r2SCAN meta-GGA run on Ta5Hg (P4/mmm) finished: heat of formation = 0.19 eV per atom
r2SCAN meta-GGA run on perovskite LiNiH3 finished: heat of formation = -0.28 eV per atom
GGA-PBEsol run on LaSc2NO2 (P-3m1) finished: heat of formation = -2.73 eV per atom
HSE06 hybrid DFT run on KAuSe (Cmcm) finished: heat of formation = -0.82 eV per atom
r2SCAN meta-GGA run on CuGeAsTe (R3m) finished: heat of formation = -0.06 eV per atom
BLYP run on V2AlZn5 (C222) (remark: doubtful: it includes the strain energy of another functional's geometry) finished: heat of formation = 0.07 eV per atom
HSE06 hybrid DFT run on Cd2Sn2PSb3 (C2) finished: heat of formation = -0.10 eV per atom
SCAN run on Ti3NbRu (R3m) (remark: doubtful: it includes the strain energy of another functional's geometry) finished: heat of formation = -0.36 eV per atom
r2SCAN+SOC run on V3MoSi2 (Fmm2) finished: heat of formation = -0.44 eV per atom
GGA-PBEsol run on TiNbC (R3m) finished: heat of formation = -0.61 eV per atom
PET-OMat-S (machine-learned potential) run on Zn3SnTe4 (I-42m) finished: heat of formation = -0.33 eV per atom
r2SCAN meta-GGA run on MgPd2Cu (P4/mmm) finished: heat of formation = -0.46 eV per atom
r2SCAN+SOC run on Fr2ZnCdI6 (P-3m1) finished: heat of formation = -1.23 eV per atom
r2SCAN-L run on Ti3S2Se3Te (P3m1) (remark: doubtful: it includes the strain energy of another functional's geometry) finished: heat of formation = -1.24 eV per atom
MACE-MPA-0 (machine-learned potential) run on SrPtSb (P-6m2) finished: heat of formation = -0.96 eV per atom
PET-OMat-S (machine-learned potential) run on LaRhSi (P4/nmm) finished: heat of formation = -0.95 eV per atom
BEEF-vdW run on NbCu3 (P4/mmm) finished: heat of formation = 0.06 eV per atom
GGA-PBEsol run on Au4ZrS4 (I-42m) finished: heat of formation = -0.32 eV per atom
HSE06 hybrid DFT run on Sc2OSeF2 (R-3m) finished: heat of formation = -3.28 eV per atom
rVV10 run on InSbS3 (C2/m) finished: heat of formation = -0.46 eV per atom
SevenNet-l3i5 (machine-learned potential) run on Be2HgZnS4 (Cm) finished: heat of formation = -0.66 eV per atom
PET-OMAD-S (machine-learned potential) run on AgBC4N4 (P-43m) finished: heat of formation = 0.34 eV per atom
GGA-PBEsol run on ordered W0.5Mo0.5Ge2 (C2/m) finished: heat of formation = -0.14 eV per atom
GGA-PBEsol run on InGa2AlP4 (R3m) finished: heat of formation = -0.38 eV per atom
r2SCAN meta-GGA run on Mg2RhIn3 (R-3m) finished: heat of formation = -0.19 eV per atom
r2SCAN+SOC run on SbRh3 (Pm-3m) finished: heat of formation = -0.27 eV per atom
r2SCAN meta-GGA run on ZnZrPbO5 (P-1) finished: heat of formation = -2.07 eV per atom
vdW-DF-cx run on TlInSe2 (R3m) finished: heat of formation = -0.56 eV per atom
GGA-PBEsol run on BaPtAl2 (R-3m) finished: heat of formation = -0.71 eV per atom
r2SCAN+D4 run on Ba4SbTe2Cl (I4/mmm) finished: heat of formation = -2.01 eV per atom
SCAN run on HfRuI6 (P-31m) (remark: doubtful: it includes the strain energy of another functional's geometry) finished: heat of formation = -0.86 eV per atom
GGA-PBEsol run on Cu5Ga (Cmmm) finished: heat of formation = -0.08 eV per atom